First-principles data

formula  symmetry  theory  calculated E_g,dir − E_g,fund (OT hybrid functional) [eV]
tetragonal ordered PbZr₀.₅Ti₀.₅O₃  I4mm, No. 107  an optimally tuned hybrid (PBE-based, with a spin-orbit correction)  0.44
CdAsP  Pna21  an optimally tuned hybrid (PBE-based, with a spin-orbit correction)  0.12